Task: estimate the rev-vdW-DF2 result for Si-terminated NiSi2(111) slab with adsorbed cyclo[C(CH2CH3)(SiH3)CHCHCHCH] (remark: this method missed its lab check on binding energies).
Answer: ΔG_ads (harmonic approximation, 200 °C, 10 Pa) 0.57 eV, ΔG_ads (harmonic approximation, 300 °C, 10 Pa) 0.86 eV and ΔG_ads (harmonic approximation, 400 °C, 10 Pa) 1.15 eV

Q: What does ωB97M-V/C-PCM//B3LYP-D4 with no outer waters give for the aqueous half-reaction [Ni(OH)3(H2O)3] + H⁺ + e⁻ ⇌ [Ni(OH)2(H2O)4] (remark: the same calculation in ωB97M-V/SMD missed its lab check)?
A: The E° vs SHE is 1.82 V.

Task: estimate the DFT-HSE06 result for Pd_Se in free-standing monolayer 2H-WSe2 (remark: a charge is only barely stable; such values missed their lab check).
Answer: trap level Et − Ev (0/−) 1.99 eV, trap depth Ec − Et (0/−) 0.09 eV and absolute (0/-1) transition level (vacuum level = 0) -3.49 eV

Task: estimate the DFT-HSE06 result for tetragonal (P42/nmc) ZrO2 with Ge on 6.25% of the cation sites, with the dopants filling adjacent cation planes in turn, normal to the polar phase's c axis (stress-free, Zr30Ge2O64 cell) (remark: not checked against measurements).
Answer: ⟨ε∞⟩ 4.68

Q: What does DFT-HSE06 give for the point defect C_Si in quartz (silica) (P3_221) (charge -1, spin 1/2, about C1 symmetry, nucleus: Si with 4 O at 1.61 to 1.63 Å, 2.63 Å from the atom with the most spin) (remark: this charge is never the stable one; the isotropic part lacks core polarization)?
A: The ²⁹Si a_iso is -16.7 MHz and the axial spin-dipolar term b of the ²⁹Si A-tensor (A∥ = a_iso + 2b) is -2.01 MHz.

Q: What does r2SCAN on HSE06 geometries give for N on C's site next to interstitial H in C (Fd-3m) (charge +1, spin 1/2, about C3v symmetry, nucleus: C with 4 C at 1.52 to 1.54 Å, 3.66 Å from the atom with the most spin, mean of 3 alike) (remark: in a test radical the isotropic part was over 25% off the all-electron value)?
A: The carbon-13 contact hyperfine coupling is 10.2 MHz and the b(¹³C) (where A∥ = a + 2b) is 1.71 MHz.

Task: estimate the scalar-relativistic Hartree-Fock result for a single gas-phase pair of neutral S and Sr atoms (lowest-energy state found, zero impact parameter, as a function of c.m. collision energy) (remark: not checked against measurements).
Answer: distance of closest approach r0 at E = 1000 eV 0.530 Å and distance of closest approach r0 at E = 3000 eV 0.3542 Å

Q: What does r2SCAN+rVV10 on rev-vdW-DF2 geometries give for an ordered monolayer of the carboxylic acid C13H26O2 (R-COOH → RCOO* + H*, R = dodecyl, H* on a surface anion) on bare anatase TiO2(101) (3.45 molecules per nm², 2 per cell) (remark: not checked against measurements)?
A: The per-molecule reaction energy ΔEr (from the uncoated surface and gaseous reactant, ΔEr < 0 favorable) is -2.34 eV.

Task: estimate the DD-r2SCAN result for the H_i-Sn_Si complex in silicon (Si) (net magnetization 0 μB (q = +1), 1 μB (q = 0), metastable geometry for q = +1) (remark: one charge is never the lowest (negative U)).
Answer: trap level Et − Ev (+/0) 0.05 eV and trap depth Ec − Et (+/0) 1.10 eV

Q: What does PBEsol ΔSCF on r2SCAN+rVV10 geometries give for a surface Al atom (bonded to 3 O, and to C of the adsorbate; 0.5 Å above the adsorbate-free surface's top heavy atom; one of 2 alike) beside reacted InMe3 (split into CH3In (on O) and 2 × CH3 (on Al)) on pristine α-Al2O3(0001) (coverage = 0.73/nm2) (remark: its lab check passed, but had no case like this; other products may be lower)?
A: The Al 2p3/2 core-level shift with respect to the substrate line is -0.80 eV.

Task: estimate the a collision-limit estimate on PBE0-D3(BJ) with Lindemann falloff result for the gas-phase reaction CH3F → CH3 + F (remark: not checked against measurements).
Answer: log k upper limit (base 10, k in s⁻¹) at 300 °C and 100 Pa N2 -27.5

Q: What does scalar-relativistic Hartree-Fock give for an isolated pair of neutral Ti and Au atoms (lowest electronic state found, classical scattering by the repulsive part of the potential, by centre-of-mass energy) (remark: not checked against measurements)?
A: The transport cross section at 100 eV is 4.44 Å², the transport cross section at 300 eV is 2.79 Å², the transport cross section at 1000 eV is 1.57 Å² and the transport cross section at 3000 eV is 0.844 Å².

Q: What does scalar-relativistic r2SCAN give for a single gas-phase pair of neutral Kr and Ru atoms (lowest state found, referenced to the free atoms) (remark: not checked against measurements)?
A: The potential energy of interaction with the atoms 1.4 Å apart is 33.04 eV, the potential energy of interaction with the atoms 1.5 Å apart is 21.89 eV, the potential energy of interaction with the atoms 1.6 Å apart is 14.54 eV, the potential energy of interaction with the atoms 1.8 Å apart is 6.194 eV, the potential energy of interaction with the atoms 2 Å apart is 2.703 eV and the potential energy of interaction with the atoms 2.2 Å apart is 1.374 eV.

Task: estimate the ωB97M-V//ωB97X-D3(BJ) result for the fragmentation pathway [GaH2I]⁺ → GaH2 + [I]⁺ (gas phase) (remark: not checked against measurements).
Answer: dissociation energy at 0 K 4.31 eV

Task: estimate the a collision-limit estimate on r2SCAN-D4//PBE0-D3(BJ) result for the gas-phase reaction Al(NiPr2)3 → Al(NiPr2)2 + NiPr2 (remark: not checked against measurements).
Answer: common logarithm of an upper bound on the high-pressure-limit rate constant in s⁻¹ at 200 °C -14.0, common logarithm of an upper bound on the high-pressure-limit rate constant in s⁻¹ at 300 °C -7.8 and common logarithm of an upper bound on the high-pressure-limit rate constant in s⁻¹ at 400 °C -3.5

Experiment gives PtSn2 (Fm-3m) a = 6.43 Å (fluorite type (C1), 298 K).
Q: What does DFT-r2SCAN give for fluorite-type PtSn2?
A: The a-axis lattice constant is 6.480 Å.

Task: estimate the HSE06 on r2SCAN+rVV10 geometries result for Ba-substituted polar orthorhombic HfO2 with Ba on 3.12% of cation sites and 1.56% of the O sites vacant to compensate it (εxx = εyy = +3% referred to the polar phase's (001) plane, this phase's own lowest-energy orientation, one SQS realization, Hf31BaO63) (remark: not checked against measurements).
Answer: energy relative to the polar orthorhombic Pca2_1 film -23.2 meV per formula unit

Task: estimate the PBEsol + Boltzmann transport with a constant mean free path result for SrCuP (P6_3/mmc) (relaxed using the r2SCAN functional) (remark: not checked against measurements; it has a gap, or nearly one, in some functional, so may be no metal).
Answer: Δρ⊥/ρ0 (orbital, averaged over three axes, Bλ = 100 T·nm) 1.6 %, Δρ⊥/ρ0 (orbital, averaged over three axes, Bλ = 1000 T·nm) 110 %, three-axis-averaged longitudinal orbital magnetoresistance at Bλ = 100 T·nm 0.056 % and three-axis-averaged longitudinal orbital magnetoresistance at Bλ = 1000 T·nm 1.4 %

Q: What does ωB97M-V without VV10//ωB97X-D3(BJ) give for gaseous Zr(NH2)2 (name: diamidozirconium) (remark: not checked against measurements; a ground state's spin is unsure; spin-contaminated)?
A: The mean static electronic polarisability is 15.6 Å³.

Task: estimate the DFT-r2SCAN result for O diffusion in fcc Al along the Σ3 (112) symmetric tilt grain boundary with tilt axis [1-10] (remark: this method missed its lab check).
Answer: Q along [1-10] (formation + migration) 0.54 eV, Q along [11-1] (formation + migration) 1.12 eV, activation energy difference relative to bulk diffusion, along the easiest direction -0.69 eV and activation enthalpy of s·δ·Dgb relative to volume diffusion, lowest-energy direction -0.92 eV

Task: estimate the DFT-r2SCAN result for a face-centered cubic random alloy of composition Ag0.75Mg0.25.
Answer: average Bader charge of Mg 1.52 e and average Bader charge of Ag -0.51 e

Q: What does RPA@PBEsol//r2SCAN+rVV10 give for atomic N on Ru(0001)-(1×1)-H (H in fcc hollows) (adsorbate loading of 0.99 per nm²) (remark: not checked against measurements; at best metastable, as a reacted form is lower in r2SCAN+rVV10; a bond of the surface opens)?
A: The E_slab+ads − E_slab − E_ads,free is -3.73 eV.

Q: What does RPBE//rev-vdW-DF2 give for an adlayer of AlF on Ir(211) (1.09 nm² cell) (remark: not checked against measurements)?
A: The ΔE_ads per adsorbate (mean, 0.9 nm^-2, negative = exothermic) is -3.65 eV, the ΔE_ads per adsorbate (mean, 5.5 nm^-2, negative = exothermic) is -3.67 eV, the ΔE_ads per adsorbate (mean, 6.4 nm^-2, negative = exothermic) is -3.57 eV, the ΔE_ads per adsorbate (mean, 11.0 nm^-2, negative = exothermic) is -3.30 eV, the ΔE_ads per adsorbate (mean, 11.9 nm^-2, negative = exothermic) is -3.20 eV and the ΔE_ads per adsorbate (mean, 12.8 nm^-2, negative = exothermic) is -3.09 eV.

Q: What does ωB97X-D3(BJ) give for gaseous Mn(CO)4 (name: tetracarbonylmanganese) (remark: a ground state's spin is unsure)?
A: The net atomic charge of manganese in the Hirshfeld scheme is 0.02 e, the Hirshfeld charge on each CO ligand is -0.01 e, the spin population (Hirshfeld) of the manganese atom is 1.13 and the Hirshfeld spin population on each CO ligand is -0.03.

Task: estimate the RPBE//rev-vdW-DF2 result for the reaction CoH(PF3)4(g) + 2 SiH4(g) → CoSi2(s) + 4 PF3(g) + 9/2 H2(g) (remark: this method missed its lab check, putting depositions too far uphill).
Answer: reaction energy (electronic) 0.18 eV, Gibbs reaction energy at 200 °C, all gases at 1 bar each -3.76 eV, Gibbs reaction energy at 300 °C, all gases at 1 bar each -4.49 eV and Gibbs reaction energy at 400 °C, all gases at 1 bar each -5.23 eV

Q: What does optB88-vdW//rev-vdW-DF2 give for the RhO adsorbate on Rh(111) (remark: the same calculation in rev-vdW-DF2 missed its lab check)?
A: The formation energy E_f with respect to solid rhodium and gaseous H2O and H2 is 1.91 eV.

Q: What does rev-vdW-DF2 give for a 4-atom Cu cluster on bare hexagonal La2O3(0001) (most favorable adsorption geometry found, cluster unreacted with the surface) (remark: the same calculation in r2SCAN+rVV10 missed its lab check)?
A: The binding energy per atom relative to isolated adatoms (positive = bound) is 1.18 eV, the dissociation energy for loss of one atom as an isolated adatom is 1.81 eV, the energy per metal atom referenced to the bulk phase of the metal is 1.34 eV, the average binding energy per atom of the supported cluster, free-atom reference (positive = bound) is 2.26 eV and the energy to split into supported clusters of 2 and 2 atoms is 1.28 eV.

Q: What does RPBE on rescaled r2SCAN geometries give for a self-supporting film (orientation (111), thickness 0.4 nm) of zirconium nitride (ZrN) (Fm-3m) (3 atomic layers, Zr-terminated on both sides, T = 300 K, transport along [1-21]) (remark: not checked against measurements)?
A: The Sharvin conductance per unit width with EF shifted by -0.2 eV is 6.32 G₀/nm, the Sharvin conductance per unit width with EF shifted by -0.1 eV is 5.61 G₀/nm, the Sharvin conductance per unit width with EF shifted by +0.1 eV is 5.69 G₀/nm and the Sharvin conductance per unit width with EF shifted by +0.2 eV is 6.42 G₀/nm.

Task: estimate the optB88-vdW//rev-vdW-DF2 result for the elementary step CHCCHCHC* + * → CCHCHC* + CH* on Ni(111) (remark: the same calculation in rev-vdW-DF2 missed its lab check).
Answer: transition-state energy relative to the adsorbed reactant 1.18 eV

Q: What does DFT-r2SCAN give for an O atom (neighbours Ga at 1.82 Å (which has 4 O), Ga at 1.84 Å (4 O), Ga at 2.04 Å (4 O); 2.53 Å from the defect) at an O vacancy holding two H (charge 0; as two H on metals; the missing O was bonded to 3 Ga; nearest metals Ga at 1.8 Å, Ga at 1.8 Å, Ga at 2.5 Å, Ga at 3.1 Å and Ga at 3.5 Å) in amorphous form of Ga2O3 (remark: not checked against measurements; a learned potential made the glass; with the core hole its sign may differ)?
A: The initial-state contribution to the O 1s binding energy shift from the average over O atoms in the defect-free film is -0.64 eV and the defect-induced initial-state shift in the O 1s binding energy of the same atom is -0.76 eV.

Q: What does r2SCAN+rVV10 give for a free-standing (110) film of 6 cation layers cut from tetragonal (P42/nmc) HfO2 (indexed on a 3.6 × 3.6 × 5.2 Å cell, with 1 H2O taken up on each face per 26 Å² cell) (remark: this method missed its lab check; it may have no barrier to the lower form; the bare film was held to its symmetry; only metastable)?
A: The average adsorption energy E_ads per H2O molecule, referenced to the clean slab (negative if favourable) is -2.173 eV.

Task: estimate the HSE06 + Boltzmann transport with a constant relaxation time result for Chevrel-phase lanthanum molybdenum sulfide (relaxed using the r2SCAN functional) (remark: the same calculation in r2SCAN missed its lab check on Hall coefficients for a constant mean free path; so anisotropic that a polycrystal's value can lie far from the mean).
Answer: weak-field ordinary Hall coefficient at 295 K with the magnetic field along the a axis 12.7 ×10⁻¹⁰ m³/C, 295 K low-field ordinary Hall coefficient (B along c, electrons negative, holes positive) 58.6 ×10⁻¹⁰ m³/C and orientation-averaged normal Hall coefficient at 295 K (low field, negative for n-type conduction) 28.0 ×10⁻¹⁰ m³/C